Simulation summary

At the r2SCAN+rVV10 level, a top Ti atom (originally bonded to 4 O and 2 F) carrying 2 CH3 (the surface has 2 F fewer) on fluorinated anatase TiO2(101), with 10.3 F per nm² (1.16 nm² cell) (remark: a state may be metastable) shows a Bader atomic charge of Ti of 2.21 e, a total Bader charge of the ligands of -0.78 e, a Ti atom outward displacement of -0.03 Å, a smallest bond length linking the titanium atom to the surface of 1.92 Å and a CN of Ti to the surface (remaining bonds, excluding ligands) of 4.